Calculated properties

GaV3C (#63) by r²SCAN -> V RMS displacement per axis at 298 K 0.064 angstrom, Ga RMS displacement per axis at 298 K 0.068 angstrom, C RMS displacement per axis at 298 K 0.065 angstrom